Calculated properties

| Crystal | System | Functional | Result |
|---|---|---|---|
| oxidative addition step Ir(acac)(CO) (g) + HBr (g) → IrH(acac)Br(CO) (g) | acac: acetylacetonate | ωB97X-D3(BJ) | Hirshfeld charge of Ir in the first reactant 0.11 e; Br–H interatomic distance for the bond undergoing reaction in the second reactant 1.42 Å; Mayer bond order (MBO) of the reactive Br–H bond in the second reactant 0.99; Hirshfeld atomic charge q(Br) in the second reactant -0.10 e |
| IrH(acac)(CH<sub>3</sub>) formation from Ir(acac) and CH<sub>4</sub> via gas-phase oxidative addition | acac: acetylacetonate | ωB97X-D3(BJ) | Hirshfeld charge of Ir in the first reactant 0.05 e; C–H interatomic distance for the bond undergoing reaction in the second reactant 1.10 Å; Mayer bond order (MBO) of the reactive C–H bond in the second reactant 1.00; Hirshfeld atomic charge q(C) in the second reactant -0.17 e |
| gas-phase Ir(C<sub>2</sub>H<sub>4</sub>)(acac) + SiH<sub>2</sub>Cl<sub>2</sub> oxidative addition yielding IrH(SiHCl<sub>2</sub>)(C<sub>2</sub>H<sub>4</sub>)(acac) | acac: acetylacetonate | ωB97X-D3(BJ) | Hirshfeld charge of Ir in the first reactant 0.18 e; Si–H interatomic distance for the bond undergoing reaction in the second reactant 1.47 Å; Mayer bond order (MBO) of the reactive Si–H bond in the second reactant 0.94; Hirshfeld atomic charge q(Si) in the second reactant 0.35 e |
| gas-phase oxygen atom transfer (OAT) reaction of IrCl3 with N2O forming IrOCl3 and N2 | - | ωB97X-D3(BJ) | Hirshfeld charge of Ir in the first reactant 0.28 e; N–O interatomic distance for the bond undergoing reaction in the second reactant 1.18 Å; Mayer bond order (MBO) of the reactive N–O bond in the second reactant 1.74; Hirshfeld charge q(N) at the reaction centre of the second reactant 0.22 e |
| gas-phase oxidative addition Ir(EtCp)(CO) + SiH2Cl2 → IrH(SiHCl2)(EtCp)(CO) | - | ωB97X-D3(BJ) | Hirshfeld charge of Ir in the first reactant 0.02 e; Si–H interatomic distance for the bond undergoing reaction in the second reactant 1.47 Å; Mayer bond order (MBO) of the reactive Si–H bond in the second reactant 0.94; Hirshfeld atomic charge q(Si) in the second reactant 0.35 e |